Calculated properties

Task: estimate the DFT (r2SCAN) result for the (110) surface of scandium palladium germanide Sc₂Pd₂Ge in C2/c (thickness t = 9.5 Å).
Answer: work function 3.04 eV

Q: What does DFT (LDA) give for an atomically thin sheet of 2H-cadmium(II) iodide in P3̄m1 (number of layers: 4)?
A: The ionization potential is 6.34 eV.

Task: estimate the DFT-PBEsol result for a GePtSb(010) slab in P2₁/c (thickness t = 6.4 Å).
Answer: work function 4.48 eV

Q: What does SevenNet-l3i5 (machine-learned potential) give for AsBr₆CdTl in P312?
A: The bulk modulus is 12 GPa.